{"formula": "ZrCo2P2", "sg": "I4/mmm", "case": "(100) surface, film 5.5 angstroms in thickness", "xc": "MACE-MPA-0 (machine-learned potential)", "surface energy [J/m2]": 1.64}
{"formula": "Ti3Ta2C4", "sg": "C2/m", "case": "Pb substituting for Ta, 1 in 6", "xc": "r2SCAN-L", "density of states within about 0.4 eV of the Fermi level [states/eV per atom]": 0.334}
{"formula": "Zr2ZnIn", "sg": "P4/mmm", "case": "neutral In_Zn defect, 32-atom simulation cell", "xc": "GGA-PBEsol", "density of states within about 0.4 eV of the Fermi level [states/eV per atom]": 0.779}
{"formula": "tetragonal strontium titanium oxide", "sg": "I4/mcm", "case": "Br_O defect (6-fold site), site fraction 1/24", "xc": "r²SCAN", "remark": "doubtful", "net spin moment of the cell [μB]": 0.261, "largest spin moment on one atom [μB]": 0.035}
{"formula": "MgMnBi2S4Br2", "sg": "C2/m", "xc": "TASK", "remark": "not the ground state", "net magnetic moment [μB/atom]": 0.50}
{"formula": "CdHgZnS3", "sg": "Pmm2", "xc": "HSE", "computed widest gap near the Fermi level [eV]": 1.673, "computed gap between filled and empty levels [eV]": 1.673}
{"formula": "CoNi3Cu2", "sg": "P-3m1", "case": "(0001) surface, 6.1 Å film", "xc": "HSE12s", "remark": "doubtful: it includes the strain energy of another functional's geometry", "surface energy [J/m2]": 1.17}
{"formula": "La2CuAl6Si4", "sg": "R-3m", "case": "(10-11) surface, 3.6 Å film", "xc": "HSEsol", "remark": "doubtful: it includes the strain energy of another functional's geometry", "surface energy [J/m2]": 1.24}
{"formula": "YFe4Ge2", "case": "(100) film, about 7 Å thick, with Sn for the outermost Ge", "xc": "BEEF-vdW", "computed band gap [eV]": 0.00}
{"formula": "ZrTiPd", "sg": "P4/mmm", "xc": "r²SCAN", "volume [Å³/atom]": 18.0}
{"formula": "URhGa", "sg": "P-62m", "case": "neutral U interstitial, 27-atom cell", "xc": "r²SCAN", "density of states within about 0.4 eV of the Fermi level [states/eV per atom]": 1.052, "spin polarisation near the Fermi level [%]": 29.97, "net spin moment of the cell [μB]": 13.54, "largest spin moment on one atom [μB]": 1.842}
{"formula": "Ag2GeSiTe4", "sg": "Fmm2", "xc": "GGA-PBEsol", "density of states within about 0.4 eV of the Fermi level [states/eV per atom]": 0.144, "shear modulus (Hill average) [GPa]": 14.18, "Young's modulus (Hill average) [GPa]": 37.99, "Poisson's ratio (Hill average)": 0.339}
{"formula": "SnGe2SiSe8", "sg": "P-4", "case": "neutral Sn_Si defect, relative to the pure elements, supercell of 48 atoms", "xc": "TM", "remark": "doubtful: it includes the strain energy of another functional's geometry", "formation energy [eV]": 0.24}
{"formula": "TlCdSbCl6", "sg": "P312", "xc": "PET-OMat-S (machine-learned potential)", "shear modulus (Hill average) [GPa]": 4.68, "Young's modulus (Hill average) [GPa]": 12.71, "elastic constant C11 [GPa]": 28.32, "elastic constant C12 [GPa]": 17.94, "elastic constant C13 [GPa]": 10.26, "elastic constant C33 [GPa]": 14.29}
{"formula": "Sr6Hg4Sn3Ge", "sg": "C2", "xc": "GGA-PBEsol", "density [g/cm³]": 6.723, "mean distance to the nearest neighbour [Å]": 3.045, "lattice constant a [Å]": 6.505, "lattice constant b [Å]": 20.55, "lattice constant c [Å]": 6.505, "β of the conventional cell [°]": 93.60}
{"formula": "hcp elemental ruthenium", "case": "(10-11) surface, film 8.2 angstroms in thickness", "experimental value": "bulk Ru (hexagonal, P63/mmc): band gap 0 eV (a metal, no gap)", "xc": "HSEsol", "computed band gap [eV]": 0.00}